[GGA-PBE] Li8Ge2SO7 [Pm]: mean interatomic distance between oxygen and its 5 nearest neighbouring atoms = 1.988 angstrom, mean interatomic distance between sulfur and its 5 nearest neighbouring atoms = 2.298 angstrom